First-principles data

DFT (LDA) gives NaReO4 [I41/amd] an electron effective mass of 3.00 mₑ.